DFT results

| compound | case | method | remark | result |
|---|---|---|---|---|
| free-standing HfO2 slab (parent phase: polar orthorhombic Pca21, orientation: (011), cation layers: 12) | polar axis c, bare | r2SCAN+rVV10 | not checked against measurements; it may have no barrier to the lower form; only metastable | vacuum level at the polarization's positive face minus that at its negative face -3.03 eV |
| free-standing Hf0.5Zr0.5O2 slab (parent phase: polar orthorhombic Pca21, orientation: (100), cation layers: 8) | polar axis c, Hf and Zr in alternate planes, with 2 H2O taken up on each face per 26 Å² cell | r2SCAN+rVV10 | not checked against measurements; sensitive to the arrangement of H | vacuum level at the polarization's positive face minus that at its negative face -0.43 eV; change in ionisation energy from the bare film (from the bulk band edge, mean of both faces) -1.65 eV |
| free-standing ZrO2 slab (parent phase: polar orthorhombic Pca21, orientation: (111), cation layers: 5) | polar axis c, at -3% biaxial strain, with 1 × (OH⁻ added on the positive face and H⁺ added on the negative face) per 43 Å² cell | LDA on r2SCAN+rVV10 geometries | not checked against measurements; sensitive to the arrangement of H | vacuum level at the polarization's positive face minus that at its negative face -0.07 eV |